Calculated properties

Formula, System, Functional, Remark, Result
otherwise Cl-passivated Si(001)-(2 × 1) surface, "reaction SiHCl3(g) → SiCl3* + H* (dissociative adsorption) at the two atoms of one dimer (bare Si and bare Si), periodic cell with a 2.36 nm² cross section", rev-vdW-DF2//r2SCAN+rVV10, not checked against measurements, energy change on reactant adsorption (adsorbed minus separated) -0.65 eV; final-state energy referenced to the separated reactants -2.06 eV
"hydroxylated (101) surface of α-cristobalite SiO2, 4.9 OH nm⁻², all single silanols", "reaction O-Sn(NMe2)3* + NH3 → O-Sn(NH2)(NMe2)2* + HNMe2 (co-reactant's ligand exchange; following O-H* + Sn(NMe2)4 → O-Sn(NMe2)3* + HNMe2; the grafted Sn is bonded to one O of the surface), 1.63 nm² slab cell", ωB97M-V//r2SCAN+rVV10, not checked against measurements, "energy of adsorption before reaction, with negative values for bound states -0.68 eV; E_rxn (separated products vs. separated reactants) 0.01 eV; best-site reaction energy including product desorption, from separated reactants to separated products (best of the sites found) -0.08 eV; reaction energy from separated reactants to adsorbed products, before desorption -0.85 eV; energy of desorption of the gaseous product 0.87 eV"